Simulation summary

0.25 ML O(fcc)/Ir(111)-(2×2), Hf atom (in HfI3; bonded to 3 I, and to 2 O and 2 Ir of the surface) of reacted HfI4 (split into HfI3 (on Ir and O) and I (on Ir)), adsorbate coverage of 0.98 per nm² by r²SCAN ΔSCF on r²SCAN+rVV10 geometries (remark: its lab check passed, but had no case like this; its calibration, in a metal, may not carry over; other products may be lower; less sure for a transition metal in a compound) → hafnium 4f7/2 electron binding energy below the Fermi level after calibration against a single experimental peak 15.34 eV
Ag adatom defect in free-standing monolayer h-BN by HSE06 (remark: the electrons may not be bound; the conduction band edge is a weakly bound state; such values missed their lab check) → (0/−) thermodynamic transition level below the conduction band edge 0.79 eV
polar o-phase of HfO2 (Pca2₁), in-plane cell vectors of the polar phase's (011) plane scaled by +2% biaxial strain, own orientation of lowest energy by HSE06 on r²SCAN+rVV10 geometries (remark: not checked against measurements) → highest occupied electronic level measured from that of the polar Pca2_1 film, with energies lined up at the anions 0.00 eV, conduction-band-minimum shift from the polar Pca21 film's value, anion-aligned 0.00 eV
ionizing collision of an electron with a free PtH2 molecule producing PtH + H⁺ + 2e by r²SCAN-D4//ωB97X-D3(BJ) (remark: not checked against measurements; includes a large, rough spin-orbit shift) → thermochemical threshold E_th(0 K) 16.81 eV